Calculated properties

germanium monosulfide (space group No. 129) by r2SCAN+rVV10 → energy separation between the two highest valence bands 0.37 eV
NaK3Cs4Br8 (space group No. 166) by r2SCAN+rVV10 → energy separation between the two highest valence bands 0.00 eV
Zn2Rb2Si8O19 (space group No. 5) by r2SCAN meta-GGA → energy separation between the two highest valence bands 0.00 eV
C13H19F2NO5 (space group No. 2) by r2SCAN+rVV10 → energy separation between the two highest valence bands 0.01 eV
Ta2AcCsO7 (space group No. 123) by r2SCAN meta-GGA → energy separation between the two highest valence bands 0.00 eV
In4GeS4 (space group No. 205) by r2SCAN meta-GGA → energy separation between the two highest valence bands 0.00 eV
Tl2Ge2O7 (space group No. 227) by r2SCAN meta-GGA → energy separation between the two highest valence bands 0.00 eV
C18H16O5 (space group No. 2) by r2SCAN+rVV10 → energy separation between the two highest valence bands 0.00 eV
ZnSr2SbAs (space group No. 36) by r2SCAN+rVV10 → energy separation between the two highest valence bands 0.14 eV
Bi2Sn6Se9 (space group Cmcm) by r2SCAN+rVV10 → energy separation between the two highest valence bands 0.00 eV
Rb2LiBiCl6 (space group Fm-3m) by r2SCAN+rVV10 → energy separation between the two highest valence bands 0.56 eV
ScBiLi4O6 (space group No. 5) by r2SCAN meta-GGA → energy separation between the two highest valence bands 0.07 eV
Be3N2 (space group Ia-3) by r2SCAN meta-GGA → energy separation between the two highest valence bands 0.00 eV
AgLaBaTe3 (space group No. 63) by r2SCAN+rVV10 → energy separation between the two highest valence bands 0.00 eV
Na2CeBr6 (space group R-3) by r2SCAN+rVV10 → energy separation between the two highest valence bands 0.03 eV
InCuTeS (space group No. 24) by r2SCAN+rVV10 → energy separation between the two highest valence bands 0.01 eV